Formula; Symmetry; Case; Functional; Remark; Result
URh5Al2; I4/mmm, #139; -; PBEsol+SOC; -; density of states N(E) averaged over approximately EF ± 0.2 eV 0.881 states/eV per atom
CaCd; Pnma, #62; -; optPBE-vdW; -; density of states N(E) averaged over approximately EF ± 0.2 eV 0.885 states/eV per atom
Zr2V2C3N; R-3m, #166; -; optB88-vdW; -; density of states N(E) averaged over approximately EF ± 0.2 eV 0.390 states/eV per atom
Al3Se2S; Immm, #71; -; DFT (PBEsol); -; density of states N(E) averaged over approximately EF ± 0.2 eV 0.411 states/eV per atom
TaMoIr2Co4; Cmmm, #65; -; DFT (PBEsol); -; "density of states N(E) averaged over approximately EF ± 0.2 eV 0.815 states/eV per atom; spin polarization near EF 3.07 %; max. atomic spin moment ms 0.046 μ_B"
Cr2Ta2C3; C2/m, #12; -; HSE03; -; density of states N(E) averaged over approximately EF ± 0.2 eV 0.322 states/eV per atom
Mo2Ag2NiAl3; P4mm, #99; -; BEEF-vdW; -; "density of states N(E) averaged over approximately EF ± 0.2 eV 0.675 states/eV per atom; spin polarization near EF -16.71 %; max. atomic spin moment ms 0.810 μ_B"
WRu4; I4/m, #87; -; OFR2; -; density of states N(E) averaged over approximately EF ± 0.2 eV 1.023 states/eV per atom
Pt3Zn4; R-3m, #166; -; r²SCAN+rVV10; -; density of states N(E) averaged over approximately EF ± 0.2 eV 0.335 states/eV per atom
Heusler Ni2CuSn; -; -2% biaxial strain in the (111) plane; HSEsol; -; "density of states N(E) averaged over approximately EF ± 0.2 eV 0.346 states/eV per atom; average band velocity magnitude at EF 9.424 10⁵ m/s; elastic strain energy 11.33 meV atom⁻¹; average in-plane stress (tensile positive) -7.431 GPa"
VRhCoNi; Pmmm; on the lattice of VRhCoPt; MS-PBEl; doubtful; "density of states N(E) averaged over approximately EF ± 0.2 eV 0.539 states/eV per atom; average band velocity magnitude at EF 3.245 10⁵ m/s; spin polarization near EF -80.50 %; max. atomic spin moment ms 1.706 μ_B"
TeSe; P63mc, #186; -; r²SCAN-L; -; "density of states N(E) averaged over approximately EF ± 0.2 eV 0.370 states/eV per atom; average band velocity magnitude at EF 2.782 10⁵ m/s; energy relative to the P1 phase 358.8 meV atom⁻¹"
W2C; P-31m, #162; -2% biaxial strain in the (11-20) plane; DFT (PBEsol); -; "density of states N(E) averaged over approximately EF ± 0.2 eV 0.548 states/eV per atom; elastic strain energy 20.92 meV atom⁻¹; average in-plane stress (tensile positive) -13.47 GPa"
WRu2Co; R-3m, #166; -; r2SCAN meta-GGA; -; "density of states N(E) averaged over approximately EF ± 0.2 eV 0.825 states/eV per atom; average band velocity magnitude at EF 4.632 10⁵ m/s; spin polarization near EF -30.11 %; max. atomic spin moment ms 2.068 μ_B"
Y2Pt4InGa; P-3m1, #164; -; SCAN; -; density of states N(E) averaged over approximately EF ± 0.2 eV 0.508 states/eV per atom
CoN; P63mc, #186; -; MS-PBEl; -; "density of states N(E) averaged over approximately EF ± 0.2 eV 0.593 states/eV per atom; average band velocity magnitude at EF 4.655 10⁵ m/s; energy difference ΔE with respect to the zincblende phase 41.80 meV atom⁻¹"
V5Ga4; I4/mmm; -; DFT (PBEsol); -; density of states N(E) averaged over approximately EF ± 0.2 eV 0.534 states/eV per atom
Ag2CuSiS2Se2; C2, #5; -; DFT (PBEsol); -; density of states N(E) averaged over approximately EF ± 0.2 eV 0.638 states/eV per atom
TiNb5Ge3; R3, #146; -; r2SCAN meta-GGA; -; density of states N(E) averaged over approximately EF ± 0.2 eV 0.493 states/eV per atom
NbFeIr2; P4/mmm, #123; -; mTASK; -; "density of states N(E) averaged over approximately EF ± 0.2 eV 0.556 states/eV per atom; average band velocity magnitude at EF 4.794 10⁵ m/s; spin polarization near EF -40.59 %; max. atomic spin moment ms 2.920 μ_B"
PdNiSn4; P4/mmm, #123; +2.25% uniaxial strain along [001], other dimensions held; BLYP; -; "density of states N(E) averaged over approximately EF ± 0.2 eV 0.508 states/eV per atom; elastic strain energy 3.882 meV atom⁻¹; σ_uniaxial (tensile > 0) 2.048 GPa"
Hf5ZrSn2Ge; Amm2, #38; -2.4% uniaxial strain along [010]; DFT (PBEsol); -; "density of states N(E) averaged over approximately EF ± 0.2 eV 0.383 states/eV per atom; elastic strain energy 6.551 meV atom⁻¹; σ_uniaxial (tensile > 0) -4.152 GPa"
MoCo7; P-6m2, #187; -; optB86b-vdW; -; "density of states N(E) averaged over approximately EF ± 0.2 eV 0.926 states/eV per atom; spin polarization near EF -31.41 %; max. atomic spin moment ms 1.549 μ_B"
Zr2FeSi2; C2/m; -1.5% uniaxial strain along [001], other dimensions held; DFT (PBEsol); -; "density of states N(E) averaged over approximately EF ± 0.2 eV 0.540 states/eV per atom; elastic strain energy 3.336 meV atom⁻¹; σ_uniaxial (tensile > 0) -4.706 GPa"